Calculations on thallium pyrovanadate (Tl<sub>4</sub>V<sub>2</sub>O<sub>7</sub>) in P-3m1, #164 with r²SCAN+rVV10 yield an electron band mass of 1.77 m_0.

With GGA-PBE, we obtain for Ag<sub>2</sub>BiS<sub>4</sub>Y in R-3m, #166 an electron band mass of 0.21 m_0.

With r²SCAN+rVV10, we obtain for CaSiSr in Pnma, #62 an electron band mass of 0.27 m_0.

Calculations on Br<sub>3</sub>RhTe<sub>6</sub> in R-3c, #167 with r²SCAN+D4 yield an electron band mass of 0.57 m_0.